Computed values

Within HSE06, Mo2ZrS3Te3 (space group P3m1) is found to have a theoretical E_gap of 0.00 eV.
Within HSE06, Ag2CuSiTe4 (space group I-42m) (ε = +3% along [001], all other strain components zero) is found to have a theoretical E_gap of 0.00 eV.